With DFT (PBEsol), we obtain for FeNiB₂ (Amm2, no. 38) (-1.5% biaxial strain parallel to (001)) a net magnetization of 0.2 μB per atom. Calculations on CoV2RuO6 (R3) with rSCAN (remark: doubtful) yield a net magnetization of 0.5 μB per atom.